First-principles data

| crystal | symmetry | case | theory | result |
|---|---|---|---|---|
| LiFeCl4 | I-4 | Cd substituting for Li, 1 in 5 | r2SCAN | unit-cell parameter a 5.513 Å; cell length c 10.54 Å; average bond length at the dopant site (4 nearest neighbors) 2.497 Å; ΔV_atom/V_atom 1.175 % |
| InFeF3 | Pm-3m | Hg substituting for In, 1 in 8 | r2SCAN | unit-cell parameter a 4.149 Å; average bond length at the dopant site (12 nearest neighbors) 3.056 Å; ΔV_atom/V_atom -0.273 % |